DFT results

Q: What does a hydrogen-like model (on r2SCAN+rVV10's band mass) give for Se on As's site in anti-Ruddlesden–Popper Ca4As2O [I4/mmm] (remark: a hydrogen-like estimate)?
A: The HSE06 selenium donor ionization energy is 0.01 eV and the HSE06 trap depth of the deepest defect level, relative to the nearest band edge is 0.01 eV.